Computed values

crystal	space group	method	result
Ni5SbAs	P4/mmm	HSE06	calculated bandgap 0.00 eV
La2IrPdP2 (lanthanum iridium palladium phosphide)	P-6m2	r²SCAN	resistivity–mean free path product along the worst axis 161 ×10⁻¹⁶ Ω m²
Fr2LiYbCl6 (francium lithium ytterbium chloride)	Fm-3m	r²SCAN+rVV10	ΔE_hull 0.0 meV per atom; density 4.94 g/cc; ΔH_f (incl. SOC) -2.406 eV/atom
RbAg2CuBr4 (rubidium silver copper bromide)	Pmn21	r²SCAN+rVV10	electron occupation of the 4p subshell per rubidium atom 6.0; mean energy of the filled rubidium 4p states measured from the valence band edge -10.93 eV; electron occupation of the 4d subshell per silver atom 9.9; mean energy of the filled silver 4d states measured from the valence band edge -3.37 eV; electron occupation of the 3d subshell per copper atom 9.9; mean energy of the filled copper 3d states measured from the valence band edge -0.69 eV
Nb2VIr intermetallic	Ama2	r²SCAN	resistivity–mean free path product along the worst axis 14.4 ×10⁻¹⁶ Ω m²
(NH4)2AlB5O10·4H2O	C2221	r²SCAN	electron occupation of the 2p subshell per boron atom 1.1; mean energy of the filled boron 2p states measured from the valence band edge -4.47 eV; electron occupation of the 2p subshell per oxygen atom 5.0; mean energy of the filled oxygen 2p states measured from the valence band edge -2.73 eV
Ce3Au2Sb3	P63/mmc	r²SCAN+rVV10	magnetic moment 0.00 μB/atom
Na4Sr3As4 (sodium strontium arsenide)	Immm	r²SCAN+rVV10	average volume per atom 25.5 Å3/atom